{"compound": "GaAs", "system": "V_{Ga}–As_{Ga} center, charge -2, spin 1/2, about Cs symmetry, nucleus: As with 4 As at 2.50 to 2.58 Å, part of the defect, 2.58 Å from the atom with the most spin", "method": "DFT-HSE06", "quadrupole coupling eQVzz/h of ⁷⁵As [MHz]": -64.7, "field-gradient asymmetry η": 0.12, "net spin on the atom (in its Voronoi cell) [electrons]": 0.067, "net s spin on the atom (in its PAW sphere) [electrons]": 0.101, "net p spin on the atom (in its PAW sphere) [electrons]": -0.020, "net d spin on the atom (in its PAW sphere) [electrons]": 0.001}